First-principles data

Q: What does r2SCAN give for RuAl [Pm-3m] (in compression along [111], other stresses relaxed)?
A: The elastic modulus E in the small-strain limit is 335 GPa.

Task: estimate the HSE06 on r2SCAN geometries result for a Ga atom (bonded to 4 O at 1.83 to 1.90 Å) in InGaZnO4 in the amorphous phase (quenched sample no. 1, free of defects) (remark: such values missed their lab check; a learned potential made the glass).
Answer: ⁷¹Ga C_Q -16.5 MHz

Q: What does PBEsol give for substitutional P on the Cu site at the 1/2⟨110⟩ edge dislocation in copper [Fm-3m] (Burgers vector b = 1/2⟨110⟩, ξ = ⟨112⟩, glide on (111), linear defect density of 1 per 8.7 Å)?
A: The nearest-neighbor distance of P at the dislocation core is 2.35 Å, the q_Löwdin(P) at the dislocation core is -0.87 e, the distance r from the core center, most stable site is 3.7 Å and the excess Voronoi volume of its most stable site in the clean dislocation core is -2.4 %.

Q: What does PW6B95-D3(BJ)//ωB97X-D3(BJ) give for the prereaction complex for HfI4(g) + Si(OCH3)(OSiH3)3(g) → Hf(CH3O)I3(g) + SiI(OSiH3)3(g) (singlet; second reactant: a molecular model of a methoxy group; surface modeled: silica) (remark: not checked against measurements)?
A: The H − H(separated reactants) at 298 K is -110.5 kJ mol⁻¹.

Q: What does r2SCAN give for the Mn_N defect in titanium nitride [Fm-3m] (remark: not checked against measurements)?
A: The E_sol(Mn) vs. bulk Mn and N2 is 8.20 eV.

Task: estimate the optB88-vdW//rev-vdW-DF2 result for the reaction Ta((CH3)3CN)(NH)* → Ta((CH3)3CN)N* + H* on N-terminated ε-TaN(10-11) (remark: this method puts whole depositions too far uphill).
Answer: ΔE_rxn (species adsorbed separately) -0.68 eV

Q: What does HISS give for an O vacancy with added H and F near the a-Al2O3/a-InGaZnO4 interface (a-Al2O3 side of interface 2, d = 0.4 Å) (remark: one site in one model; a metastable level in HSE06; includes a wider rearrangement of the stack; the same calculation in HSE06 missed its lab check)?
A: The ε(+1/0) − E_VBM, a-InGaZnO4 is 2.93 eV.

Task: estimate the transition-state theory on HSE06-D3(BJ)//r2SCAN+rVV10 result for Hf(NO3)4 adsorbed on amorphous Al2O3 with 7.2 OH per nm² (1.11 nm² cell, gas at 10 Pa) (remark: not checked against measurements; includes a surface proton's move; one patch of a glass that a learned potential made; the slab has a lower form).
Answer: log₁₀ of the equilibrium fractional surface coverage of the undissociated molecule at 250 °C, reactions excluded 0.0

Q: What does ωB97M-V/SMD//B3LYP-D4 give for the second transition state in the aqueous cleavage of the Si-Si bond of Si(OH)3-SiH3 (a cluster model of silicon) by HF (6 further explicit waters, etchant at 1 mol/L, associative path; at this point: Si-Si breaks and H transfer)?
A: The Wiberg bond order (WBO) of the silicon–silicon bond to the leaving group is 0.22, the intrinsic atomic orbital partial charge on the central silicon atom is 1.92 e and the IAO atomic charge on the departing Si atom is -0.28 e.

Task: estimate the transition-state theory on r2SCAN+rVV10 result for the reaction MoO2Cl2 → MoOCl2* + O* at a full inhibitor layer of butylphosphonic acid (bound by BuPO3H2 → PC4H10O3* + ½ H2; 5.9 per nm²) on bare (110) face of molybdenum (10 Pa gas pressure, 1.54 nm² cell) (remark: not checked against measurements; a structure isn't fully relaxed; from a constrained structure, not a true saddle; its electronic state is in doubt; the adsorbed precursor is ionized, so this holds only at about one per cell; the final products' energy is unknown; the inhibitors move aside, over an unknown barrier; with estimated vibrations).
Answer: base-10 logarithm of the per-site net rate in s⁻¹ at 250 °C, assuming no competing reactions -44.6, base-10 logarithm of the per-site net rate in s⁻¹ at 400 °C, assuming no competing reactions -34.9 and base-10 logarithm of the per-site net rate in s⁻¹ at 550 °C, assuming no competing reactions -28.7

Task: estimate the PBE0-D3(BJ)/SMD//B3LYP-D4 result for water-induced Si–Si bond scission in the SiH2(OH)-SiH(SiH3)2 cluster model of silicon in aqueous solution (direct mechanism in pure water, no adduct, 3 extra explicit H2O) (remark: this method missed its lab check; the change with temperature is unreliable).
Answer: log₁₀(k_TST/s⁻¹) per bond (pure H₂O, 80 °C) -0.2 and log₁₀(k_TST/s⁻¹) per bond (pure H₂O, 160 °C) 0.6

Q: What does HISS give for the V_C-Ga_Si complex in 4H-silicon carbide (at the hexagonal Si site and the quasi-cubic C site, total magnetic moment 1 μB (charge 0) and 0 μB (charge -1), metastable state of charge 0) (remark: this method missed its lab check)?
A: The trap level E_t − E_v (0/-) is 2.85 eV and the trap depth E_c − E_t (0/-) is 0.83 eV.